Computed values

- SrMgS2O8 (space group P-3m1): GGA-PBEsol (remark: doubtful) direction-averaged hole mass m_h (harmonic mean) 2.320 m_0
- B4PAs2Sb (space group Pmm2): MS1 (remark: doubtful) direction-averaged hole mass m_h (harmonic mean) 0.282 m_0
- Ca4BiSeSI (space group I-4m2): r²SCAN (remark: doubtful) direction-averaged hole mass m_h (harmonic mean) 0.454 m_0
- ScTiNO2 (space group I212121): GGA-PBEsol direction-averaged hole mass m_h (harmonic mean) 0.849 m_0
- BeCa2O3 (space group Imm2): mBEEF direction-averaged hole mass m_h (harmonic mean) 4.900 m_0
- Ca6Te2S3Se (space group C2): GGA-PBEsol direction-averaged hole mass m_h (harmonic mean) 0.412 m_0, G_Hill 33.28 GPa, Young's modulus E in the Hill approximation 81.83 GPa, ν_H 0.230, polycrystalline longitudinal sound velocity 5.125 km s⁻¹
- GeAl2O4 (space group Ama2): GGA-PBEsol direction-averaged hole mass m_h (harmonic mean) 2.183 m_0, G_Hill 30.48 GPa, Young's modulus E in the Hill approximation 76.27 GPa, max. Γ phonon freq. (computed cell) 978.5 cm⁻¹, ν_H 0.251, polycrystalline longitudinal sound velocity 5.274 km s⁻¹
- vacancy-ordered double perovskite Cs2ZrBr6 (space group Fm-3m): r²SCAN+rVV10 (remark: doubtful) direction-averaged hole mass m_h (harmonic mean) 1.220 m_0
- BaHfAs2O8 (space group C2/m): HLE17 (remark: doubtful) direction-averaged hole mass m_h (harmonic mean) 4.386 m_0
- Mg3ZnSe4 (space group P-43m): GGA-PBEsol direction-averaged hole mass m_h (harmonic mean) 0.415 m_0, G_Hill 17.22 GPa, Young's modulus E in the Hill approximation 46.50 GPa, c11 65.15 GPa, c12 44.89 GPa
- KAlS2 (space group P-4m2): DFT-LDA (remark: doubtful) direction-averaged hole mass m_h (harmonic mean) 1.387 m_0
- Sr2CaBN3 (space group P4/mmm): r²SCAN (remark: doubtful) direction-averaged hole mass m_h (harmonic mean) 0.670 m_0
- Sr6GeO8 (space group Fm-3m): r²SCAN direction-averaged hole mass m_h (harmonic mean) 1.333 m_0, max. Γ phonon freq. (computed cell) 494.5 cm⁻¹
- Ba2Ca2Ag4AsP3 (space group Cm): r²SCAN (remark: doubtful: the gap is so narrow that the bands may be inverted) direction-averaged hole mass m_h (harmonic mean) 0.108 m_0
- RbLaSe2 (space group R-3m): GGA-PBEsol direction-averaged hole mass m_h (harmonic mean) 0.601 m_0
- Ba3Se2Te (space group P-3m1): GLLB-SC direction-averaged hole mass m_h (harmonic mean) 0.621 m_0
- TiSi5C6 (space group R3): GGA-PBEsol direction-averaged hole mass m_h (harmonic mean) 1.530 m_0, G_Hill 128.6 GPa, Young's modulus E in the Hill approximation 319.9 GPa, c11 404.4 GPa, c12 145.0 GPa
- MgCd4ZnTe6 (space group P3m1): GLLB-SC direction-averaged hole mass m_h (harmonic mean) 0.280 m_0
- Be2F3I (space group Cm): DFT-LDA (remark: doubtful) direction-averaged hole mass m_h (harmonic mean) 1.545 m_0
- Rb2LiInBr2Cl4 (space group P-1): GGA-PBEsol (remark: doubtful) direction-averaged hole mass m_h (harmonic mean) 1.440 m_0
- Cu2B2STeSe2 (space group C2): WC direction-averaged hole mass m_h (harmonic mean) 0.260 m_0
- Li2PbF6 (space group P-31m): r²SCAN (remark: doubtful) direction-averaged hole mass m_h (harmonic mean) 5.561 m_0
- MgIn2S4 (space group I-42m): AM05 (remark: doubtful) direction-averaged hole mass m_h (harmonic mean) 0.569 m_0
- ordered Mg0.75Cd0.25As2 (space group C222): GGA-PBEsol direction-averaged hole mass m_h (harmonic mean) 0.229 m_0, G_Hill 16.84 GPa, Young's modulus E in the Hill approximation 44.57 GPa, max. Γ phonon freq. (computed cell) 298.2 cm⁻¹, mixing enthalpy with respect to I4122 CdAs2 and I4122 MgAs2 -0.001 meV atom⁻¹, ν_H 0.324